intermetallic LaBi₃, (111) film, approximately 9 Å thick, with Pb on the outermost Bi sites | PBE | electron work function: 3.49 eV
beta-FeP₄ | LDA | computed minimum direct band gap: 0.871 eV; vs observed: FeP4 (monoclinic, P21/c): band gap = 0.32 eV (300 K, thermal gap, twice the resistivity activation energy, resistivity vs temperature)
S₅TeZn₆ [P3m1], Zn-site Sb (site 2 of 6), substituted fraction x = 1/18 | LDA | total spin moment per cell: 0.998 Bohr magnetons | highest spin moment of any atom: 0.258 Bohr magnetons
CoFe, (110) film, about 10 Å thick, with Al for the outermost Fe | r2SCAN | electron work function: 4.72 eV
ordered GaSe₀.₆₂₅S₀.₃₇₅ [Cm], neutral vacancy on the Se sublattice (site 1 of 5), 32-atom supercell | PBE0@PBE | computed width of the largest electronic gap close to EF: 1.478 eV | computed HOMO-LUMO gap: 1.478 eV
MoSiC2 [R3m], (11-20) surface, 9.3 Å film | PBE | γ_surf: 1.81 J/m2
potassium manganese sulfide (K₂MnS₂) [Ibam], K-site Ba, 25% Ba doping | r2SCAN | total spin moment per cell: 9 Bohr magnetons | highest spin moment of any atom: 3.961 Bohr magnetons
HfMoS4 [Pm], sheet, 1 layer | PBE+D3(BJ) | energy of cleavage: 0.51 J/m2